First-principles data

Fe–Zr pair (neutral atoms, isolated), collision: head-on, energy: CM frame, electronic state: lowest found by scalar-relativistic ωB97M-V (remark: not checked against measurements) -> distance of closest approach (at 1000 eV) 0.590 Å, distance of closest approach (at 3000 eV) 0.410 Å